DFT results

amorphous InGaZnO4, O atom (neighbours Ga at 1.84 Å (which has 3 O), Zn at 1.95 Å (5 O), Zn at 1.98 Å (5 O); 2.53 Å from the defect) at an O vacancy (charge 0; the missing O was bonded to 1 In, 1 Ga and 2 Zn; nearest metals Ga at 1.5 Å, Zn at 1.7 Å, In at 2.3 Å, Zn at 2.6 Å and Zn at 3.3 Å) by LAK ΔSCF on r2SCAN geometries (remark: not checked against measurements; a learned potential made the glass) -> core-level O 1s binding-energy shift (relative to its element's mean in the defect-free film) -1.04 eV